Calculated properties

At the PBEsol level, P on the Co site at the Σ9 (221)[1-10] symmetric tilt GB in CaF₂-type CoSi2 (0.79 solute atoms per nm²) (remark: not checked against measurements; the solute's site lies off the boundary plane) shows a segregation energy from the same sort of site in bulk CoSi2 (negative if bound) at the most stable site of -0.02 eV.